Calculated properties

Ag2 Al1 Ca3 (#123) by HISS -> lowest optical-branch frequency at the BZ center (negative for an imaginary mode) 57.96 cm⁻¹
Cr1 F6 Pt1 (#2), alternating spin-up and spin-down (100) planes by r2SCAN (remark: doubtful: it includes the strain energy of another functional's geometry) -> E − E(FM start) 4.24 meV per Cr atom
Ra4SrTe5 (R-3m) by PET-MAD-S 1.6 (machine-learned potential) -> bulk modulus B 26 GPa
As1 O8 Sc2 V1 (#82), -1% strain applied along the [001] axis by r2SCAN -> atomic volume 10.4 Å3/atom
Ge3 Ir2 Ni2 Si1 (#6), (010) biaxial strain, ε = +1.5% by rSCAN -> near-Fermi-level density of states (DOS, window half-width ≈ 0.2 eV) 0.291 states/eV per atom
Pd3Au2Ga2 (C2/m), -3% uniaxial strain along [001], other dimensions held by HSE12s -> near-Fermi-level density of states (DOS, window half-width ≈ 0.2 eV) 0.256 states/eV per atom, elastic strain energy 7.665 meV/atom, σ (uniaxial, tension positive) -5.220 GPa
Hg1 S2 Sn1 (#166), under an applied pressure of 1.5 GPa by HSE03 -> theoretical E_gap 0.00 eV
Co1 Mn5 Zn4 (#123) by r2SCAN -> density 7.146 g cm⁻³, nearest-neighbor distance averaged over all atoms 2.603 Å, lattice parameter along the a axis 2.991 Å, cell parameter along the c axis 15.46 Å, average first-shell bond length around the Mn site 2.703 Å
HgZnSeTe (Pmn21), -0.5% uniaxial strain along [100] by r2SCAN -> lattice parameter along the a axis 4.277 Å, length of lattice vector b 8.748 Å, cell parameter along the c axis 6.096 Å, density 6.880 g cm⁻³, nearest-neighbor distance averaged over all atoms 2.570 Å, shortest Hg–neighbor distance in the first coordination shell 2.687 Å
HfNb3In2 (P1), -3% biaxial strain in the (001) plane by r2SCAN+SOC -> near-Fermi-level density of states (DOS, window half-width ≈ 0.4 eV) 0.695 states/eV per atom
Mo5 Nb1 W4 (#123) by r2SCAN -> atomic volume 16.0 Å3/atom
Ge1 N2 Ti4 (#63) by mBEEF -> near-Fermi-level density of states (DOS, window half-width ≈ 0.4 eV) 0.484 states/eV per atom
Ga2 S1 Sb2 Se5 (#164), +0.5% strain applied along the [11-20] axis by rev-vdW-DF2 -> near-Fermi-level density of states (DOS, window half-width ≈ 0.2 eV) 0.181 states/eV per atom, elastic strain energy 0.129 meV/atom, σ (uniaxial, tension positive) 0.362 GPa
hexagonal close-packed titanium by r2SCAN -> average Fermi velocity 2.971 10⁵ m/s
Cd3 Mg1 Se3 Te1 (#8) by PET-OMAD-S (machine-learned potential) -> arithmetic mean of the Voigt and Reuss shear moduli 13.57 GPa, Young's modulus (Voigt–Reuss–Hill average) 37.05 GPa, isotropic Poisson ratio (VRH) 0.365, longitudinal sound speed in the polycrystalline material 3.519 km s⁻¹, speed of sound (shear waves, polycrystal) 1.620 km s⁻¹, θ_D from elastic constants 176.6 K
Cl5 H1 Si2 (#14) by vdW-DF2 -> electron effective mass 4.47 mₑ